Calculated properties

DFT (PBE) predicts that Nb2Ta2HfC5 (R-3m) (-4.5% (0001) biaxial strain) has a lattice parameter a of 3.047 Å, a unit-cell parameter c of 40.32 Å, a crystal density of 12.08 g/cm3, a mean nearest-neighbour distance of 2.204 Å, a shortest Hf–neighbor distance in the first coordination shell of 2.254 Å and a d_max from Hf to its first coordination shell of 2.254 Å.

AM05 predicts that a 2D form of platinum(IV) sulfide has an electron affinity χ of 4.45 eV.

DFT (PBE) gives Sn4AuIn4Ag (C2) a mean density of states in a window of roughly ±0.2 eV centred on E_F of 0.473 states/eV per atom.

DFT (PBEsol) gives a 2D form of Bi2MnTe4 a largest local magnetic moment (spin contribution) of 4.159 Bohr magnetons.

r2SCAN meta-GGA predicts that Ba2ZrFeO6 (Fm-3m) (remark: doubtful: it includes the strain energy of another functional's geometry) has a ΔH_f of -2.90 eV per atom.

DFT-LDA predicts that TiNi2Al (Fm-3m) has a mean density of states in a window of roughly ±0.2 eV centred on E_F of 0.841 states/eV per atom and a mean Fermi velocity ⟨v_F⟩ of 2.938 10⁵ m/s.

When Ni (Fm-3m) is measured, the C11 is 250 GPa (single crystal, 298 K, demagnetised) and the C12 is 147.3 GPa (cubic, single crystal, 298 K). DFT (PBEsol) predicts that fcc nickel (remark: doubtful) has an elastic stiffness c11 of 315.9 GPa and an elastic stiffness c12 of 183.3 GPa.

DFT (PBEsol) predicts that elemental silver (R-3m) has a mean density of states in a window of roughly ±0.2 eV centred on E_F of 0.274 states/eV per atom, a mean Fermi velocity ⟨v_F⟩ of 13.18 10⁵ m/s and an energy relative to bcc of -31.88 meV atom⁻¹.

r2SCAN meta-GGA gives CdSnSeTe (P4/mmm) a ΔH_f of -0.41 eV per atom.

DFT-LDA predicts that Ge7Si5 (Cm) (under +1.5% shear between [001] and [010]) (remark: doubtful: the gap is so narrow that the bands may be crossed or inverted) has a calculated lowest direct band-gap energy E_dir of 0.097 eV.

HSE06@PBE predicts that Be2Cd2Se3Te (P3m1) has a calculated lowest direct band-gap energy E_dir of 2.027 eV.

HSE06@PBE predicts that ordered Ga0.5Al0.5N (P3m1) ((11-20) biaxial strain, ε_∥ = +1.5%, ε_⊥ = 0) has a calculated lowest direct band-gap energy E_dir of 3.658 eV.

DFT (PBEsol) gives GdCuInO4 (I4mm) an atomic volume of 12.0 A^3/atom.

DFT (PBEsol) gives AlW4N5 (I4/m) (under 3 GPa pressure) an atomic volume of 9.7 A^3/atom.

DFT (PBEsol) gives a sheet of Sc2As2SeS3Te2 (on the lattice of Sc2Sb2SeS3Te2) (remark: doubtful) an electron affinity χ of 4.92 eV.

DFT (PBEsol) gives Cr2TiS4 (C2/m) (+1% uniaxial strain along [001]) an atomic volume of 16.0 A^3/atom.